DFT results

1. OsSbSe (space group P21/c): r²SCAN+rVV10 net spin moment 0.0 μ_B/atom
2. Y2CoRu3Si4 (space group P-4m2): r2SCAN meta-GGA net spin moment 0.0 μ_B/atom
3. TiV2O4 (space group Fd-3m): r²SCAN+U net spin moment 0.0 μ_B/atom
4. Ho3Pd2Ga9 (space group Immm): r2SCAN meta-GGA (remark: 4f moments left out) net spin moment 0.0 μ_B/atom
5. Bi2SeS2 (space group R3m): r²SCAN+rVV10 net spin moment 0.0 μ_B/atom
6. BaSrCu4V4O16 (space group I-42d): r²SCAN+U net spin moment 0.0 μ_B/atom
7. LiY2Ti2O5S2 (space group Immm): r2SCAN meta-GGA (remark: the magnetic order is undecided) net spin moment 0.1 μ_B/atom
8. AgAsSe (space group Pnma): r²SCAN+rVV10 net spin moment 0.0 μ_B/atom
9. InSe2 (space group C2/m): r²SCAN+rVV10 net spin moment 0.0 μ_B/atom
10. Ag2CdSnSe3S (space group Pc): r²SCAN+rVV10 net spin moment 0.0 μ_B/atom
11. Cu2GeTe2Se (space group Imm2): r²SCAN+rVV10 net spin moment 0.0 μ_B/atom
12. Dy3GaO6 (space group Cmc21): r²SCAN+rVV10 (remark: 4f moments left out) net spin moment 0.0 μ_B/atom
13. InSnBi (space group I4mm): r²SCAN+rVV10 net spin moment 0.0 μ_B/atom
14. CoHf6N4 (space group Cmcm): r²SCAN+rVV10 net spin moment 0.0 μ_B/atom
15. Pt5AlP (space group P4/mmm): r2SCAN meta-GGA net spin moment 0.0 μ_B/atom
16. ZnAlAsSe (space group R3m): r²SCAN+rVV10 net spin moment 0.0 μ_B/atom
17. Ca2WO5 (space group P21/c): HSE06 hybrid DFT net spin moment 0.0 μ_B/atom
18. Ni3Ge2 (space group R-3m): r2SCAN meta-GGA net spin moment 0.0 μ_B/atom
19. bytízite (Cu3SbSe3): HSE06+D3 net spin moment 0.0 μ_B/atom
20. KAsTeO6 (space group P312): r2SCAN meta-GGA net spin moment 0.0 μ_B/atom
21. NaAg3Ga2 (space group P6/mmm): r2SCAN meta-GGA net spin moment 0.0 μ_B/atom
22. FeB2 (space group Pnma): GGA-PBEsol net spin moment 0.0 μ_B/atom
23. CsNa6Hg4 (space group P-6m2): r2SCAN meta-GGA net spin moment 0.0 μ_B/atom
24. Ag2ZnGeTe4 (space group I-4): HSE06+D3 net spin moment 0.0 μ_B/atom
25. V2Ru2Ge (space group R-3m): r2SCAN meta-GGA net spin moment 0.0 μ_B/atom
26. LuZn3N3 (space group P63/mmc): HSE06 hybrid DFT net spin moment 0.0 μ_B/atom
27. Y2Co3Ga9 (space group Cmcm): r2SCAN meta-GGA net spin moment 0.0 μ_B/atom
28. Ca4Al2Si2O11 (space group R-3c): r²SCAN+rVV10 net spin moment 0.0 μ_B/atom
29. TlLaF4 (space group P4/mmm): HSE06 hybrid DFT net spin moment 0.0 μ_B/atom
30. C49 zirconium disilicide: r2SCAN meta-GGA net spin moment 0.0 μ_B/atom
31. Zn3TeSe2 (space group Imm2): HSE06 hybrid DFT net spin moment 0.0 μ_B/atom
32. Ba3WN3 (space group P63/m): r2SCAN meta-GGA net spin moment 0.0 μ_B/atom